Computed values

compound  system  method  remark  d_min(Cl-Ni) at the Cl solute [Å]  d_min(Cl-Si) at the Cl solute [Å]  d_min(Cl-N) at the Cl solute [Å]  net Bader charge of the Cl solute [e]  Voronoi cell volume of the Cl solute [Å3]
substitutional Cl at a Si site of the coincidence interface joining Si-terminated NiSi2(111) to N-terminated TiN(111)  most stable site, solute coverage 1 atom per 0.88 nm², 7:12 coincidence cell, 10.9° rotation, TiN strained -2.8% and -2.8%  r²SCAN  an idealized interface, with no sites tried inside the TiN  2.22  2.24  2.82  -0.70  18.1